Calculated properties

DFT-PBEsol predicts that Pb3La4GeO4 [I4mm] (on the lattice of La4SnPb3O4) has a mean nearest-neighbour (NN) spacing of 2.621 angstrom and a mean bond length between the Ge site and its 4 nearest neighbours of 3.126 angstrom.

DFT-r2SCAN gives calcium cobalt carbide (Ca3CoC4) [C2/m] (+1% biaxial strain in the (100) plane, other dimensions held) a mean nearest-neighbour (NN) spacing of 1.840 angstrom, a shortest Co–X distance (X in the first shell) of 1.803 angstrom and a maximum first-shell bond length around cobalt of 1.803 angstrom.

DFT-r2SCAN predicts that cobalt aluminum germanide (Co3Al2Ge2) [Immm] (on the lattice of Co3Ga2Ge2) has a mean nearest-neighbour (NN) spacing of 2.387 angstrom and a mean bond length between the Al site and its 12 nearest neighbours of 2.646 angstrom.

DFT-r2SCAN predicts that intermetallic PtAg3 [Pm-3m] (+3% uniaxial strain along [111], other dimensions held) has a mean nearest-neighbour (NN) spacing of 2.865 angstrom, a shortest Pt–X distance (X in the first shell) of 2.865 angstrom and a maximum first-shell bond length around platinum of 2.922 angstrom.

DFT-r2SCAN predicts that intermetallic Au4AgIn [C2/m] (+1.6% uniaxial strain along [001], other dimensions held) has a mean nearest-neighbour (NN) spacing of 2.917 angstrom, a shortest Ag–X distance (X in the first shell) of 2.920 angstrom and a maximum first-shell bond length around silver of 3.025 angstrom.

DFT-r2SCAN predicts that paramontroseite vanadium dioxide (+2% biaxial strain in the (001) plane, other dimensions held) has a mean nearest-neighbour (NN) spacing of 1.858 angstrom, a shortest V–X distance (X in the first shell) of 1.850 angstrom and a maximum first-shell bond length around vanadium of 2.078 angstrom.

DFT-r2SCAN predicts that CdZnSe2 [P-4m2] (+2% biaxial strain in the (001) plane, other dimensions held) has a mean nearest-neighbour (NN) spacing of 2.550 angstrom, a shortest Se–X distance (X in the first shell) of 2.509 angstrom and a maximum first-shell bond length around selenium of 2.673 angstrom.

HSE06+D3 gives t-selenium (+1.5% uniaxial strain along [1-100], other dimensions held) a mean nearest-neighbour (NN) spacing of 2.348 angstrom, a shortest Se–X distance (X in the first shell) of 2.348 angstrom and a maximum first-shell bond length around selenium of 2.349 angstrom.

r2SCAN+rVV10 predicts that Ge2S3 [R-3] (+2% uniaxial strain along [0001], other dimensions held) has a mean nearest-neighbour (NN) spacing of 2.404 angstrom, a shortest S–X distance (X in the first shell) of 2.395 angstrom and a maximum first-shell bond length around sulfur of 2.438 angstrom.

DFT-HSE06 predicts that Mg4K2Cs2SbP3 [I4mm] (on the lattice of Cs2K2Mg4SbAs3) has a mean nearest-neighbour (NN) spacing of 2.977 angstrom and a mean bond length between the P site and its 4 nearest neighbours of 2.675 angstrom.

DFT-r2SCAN predicts that intermetallic Ca8Cd3Ag [P422] (on the lattice of Ca8Zn3Ag) has a mean nearest-neighbour (NN) spacing of 3.205 angstrom and a mean bond length between the Cd site and its 10 nearest neighbours of 3.261 angstrom.

DFT-r2SCAN predicts that Ga4BSb5 [R3m] (on the lattice of Al4BSb5) has a mean nearest-neighbour (NN) spacing of 2.555 angstrom and a mean bond length between the Ga site and its 4 nearest neighbours of 2.640 angstrom.

r2SCAN+D3(BJ) predicts that Sn2ZrS3Se3 [P3m1] (+1% biaxial strain in the (0001) plane, other dimensions held) has a mean nearest-neighbour (NN) spacing of 2.642 angstrom, a shortest Se–X distance (X in the first shell) of 2.695 angstrom and a maximum first-shell bond length around selenium of 2.700 angstrom.

DFT-r2SCAN predicts that AlIn3P3As [Cm] (on the lattice of In3AlP3Sb) has a mean nearest-neighbour (NN) spacing of 2.524 angstrom and a mean bond length between the As site and its 4 nearest neighbours of 2.642 angstrom.

DFT-PBEsol gives Pb2Ge3C [Imm2] (on the lattice of Sn2Ge3C) a mean nearest-neighbour (NN) spacing of 2.217 angstrom and a mean bond length between the Pb site and its 4 nearest neighbours of 2.667 angstrom.

DFT-r2SCAN gives intermetallic TiRuAuPt [Pmmm] (on the lattice of TiRuIrPt) a mean nearest-neighbour (NN) spacing of 2.718 angstrom and a mean bond length between the Au site and its 12 nearest neighbours of 2.728 angstrom.

DFT-r2SCAN gives Pt3Ga [Pm-3m] (on the lattice of Pt3Pb) a mean nearest-neighbour (NN) spacing of 2.894 angstrom and a mean bond length between the Ga site and its 12 nearest neighbours of 2.894 angstrom.

DFT-r2SCAN predicts that tungsten aluminum carbide (W2AlC) [P63/mmc] (on the lattice of Ti2AlC) has a mean nearest-neighbour (NN) spacing of 2.313 angstrom and a mean bond length between the W site and its 3 nearest neighbours of 2.139 angstrom.

DFT-PBEsol predicts that cesium indium bromide (CsInBr3) [Fm-3m] (on the lattice of CsInCl3) has a mean nearest-neighbour (NN) spacing of 2.945 angstrom and a first-shell ⟨d⟩ at the Br site of 2.719 angstrom.

DFT-r2SCAN predicts that CaWF6 [P312] (on the lattice of SrWF6) has a mean nearest-neighbour (NN) spacing of 2.023 angstrom and a mean bond length between the Ca site and its 6 nearest neighbours of 2.327 angstrom.

DFT-PBEsol gives W6GeSi2 [P-62m] (on the lattice of Ti6GeSi2) a mean nearest-neighbour (NN) spacing of 2.583 angstrom and a first-shell ⟨d⟩ at the W site of 2.749 angstrom.

DFT-PBEsol gives intermetallic Ti3Ta [Cmcm] (on the lattice of Ti3V) a mean nearest-neighbour (NN) spacing of 2.694 angstrom and a mean bond length between the Ta site and its 10 nearest neighbours of 2.742 angstrom.

HSE06+D3 gives hydrogen [Pa-3] (at 4 GPa) a mean nearest-neighbour (NN) spacing of 0.742 angstrom, a shortest H–X distance (X in the first shell) of 0.742 angstrom and a maximum first-shell bond length around hydrogen of 0.742 angstrom.

DFT-r2SCAN predicts that cadmium gallium oxide (Cd2Ga2O5) [R3m] (on the lattice of Cd2In2O5) has a mean nearest-neighbour (NN) spacing of 2.126 angstrom and a first-shell ⟨d⟩ at the Ga site of 2.143 angstrom.